Computed values

Calculations on a (10-10)-oriented 2H-zinc sulfide surface (slab thickness = 13.1 Å) with PBE0@PBE yield a VBM depth below vacuum of 7.18 eV. In experiments on ZnS (phase not stated), the ionisation energy is 7.5 eV.